Computed values

compound  symmetry  method  remark  enthalpy of mixing ΔH$_{mix}$ from the Im$\bar{3}$m end members LiBa$_4$Bi$_3$O$_{12}$ and LiSr$_4$Bi$_3$O$_{12}$ [meV atom⁻¹]
LiBaSr$_3$Bi$_3$O$_{12}$  R$\bar{3}$m  optB88-vdW  doubtful: it includes the strain energy of another functional's geometry  1.204
LiBa3SrBi3O12  R-3m  DFT-PBEsol  doubtful: the cell and its end members may not have kept one structure  0.444